First-principles data

tetragonal ordered Si0.5Ge0.5 (space group I-4m2), neutral vacant Si site (next to 2 Ge and 2 Si), supercell size: 30 atoms by GFN1-xTB (tight binding) → calculated ε(lowest unoccupied) − ε(highest occupied) 0.000 eV
pyrite-type NiS2 (space group Pa-3) by MACE-MPA-0 (machine-learned potential) → formation energy from the elements -0.24 eV/atom; vs experimental value: formation enthalpy -131.38 kJ/mol (298 K)
tetragonal LiBO2, neutral O interstitial, 32-atom simulation cell, with respect to the elemental phases by SevenNet-0+D3(BJ) (machine-learned potential) → formation energy 2.58 eV
AuCu3-type ScIn3, (111)-oriented surface, 10.3-Å-thick slab by GGA-PBE (remark: doubtful) → DOS within ~0.2 eV of EF 0.545 states/eV per atom
GaN, (10-10)-oriented surface, 8.4-Å-thick slab by r²SCAN → calculated direct band gap 1.866 eV; vs experimental value: bulk GaN (hexagonal, P63mc): band gap 3.5 eV (0 K)
tetragonal Cd2HgZnTe4 (space group I-4), neutral Te-on-Hg antisite defect, 40-atom simulation cell, with respect to the elemental phases by MS2 (remark: doubtful: it includes the strain energy of another functional's geometry) → formation energy 1.52 eV
C54 TiSi2 (space group Fddd), (001)-oriented surface, 10.6-Å-thick slab by PET-MAD-S 1.6 (machine-learned potential) → surface formation energy 1.95 J m-2
tetragonal InBi (space group P4/nmm), (001)-oriented surface, 4.9-Å-thick slab by PET-OMAD-S (machine-learned potential) → surface formation energy 0.26 J m-2
hexagonal ordered W0.5Mo0.5N (space group P63/mmc) by PET-OMat-S (machine-learned potential) (remark: without LO-TO splitting) → highest phonon wavenumber at q = 0 (without LO–TO splitting) 582 cm-1
trigonal Pb3C2Ge (space group P3m1), (11-20)-oriented surface, 8.0-Å-thick slab by GGA-PBE → nearest-neighbor distance averaged over all atoms 2.320 angstrom, film thickness t from the outermost nuclear positions 6.623 angstrom, shortest interatomic distance 2.222 angstrom
rhombohedral In4PAs2Sb (space group R3m), neutral P-on-Sb antisite defect, 32-atom simulation cell, with respect to the elemental phases by rSCAN (remark: doubtful: it includes the strain energy of another functional's geometry) → formation energy -0.45 eV
Cu2Al3 (space group P-3m1), (0001) surface, 10.0 Å film by GGA-PBEsol (remark: doubtful) → DOS within ~0.2 eV of EF 0.374 states/eV per atom